DFT results

At the GGA-PBEsol level, the (0 0 1) facet of Mn$_{2}$Ge in I4/mmm (18.4-Å-thick slab) shows a surface energy γ of 1.09 J/m^2. At the GGA-PBEsol level, the (10-10) surface of Y3PtAl3Ge2 in P-62m (18.0 Å film) shows a surface energy γ of 1.20 J/m^2.